Crystal	Symmetry	Method	Remark	Energy of mixing from Mg3Au2Ge4 and Mg3Au2In4 in the C2/m structure [meV/atom]
Mg3Au2In2Ge2	Cm	DFT-PBEsol	doubtful: the cell and its end members may not have kept one structure	10.04
Mg3Au2In3Ge	Cm	MACE-MPA-0 (machine-learned potential)	doubtful: the cell and its end members may not have kept one structure	5.967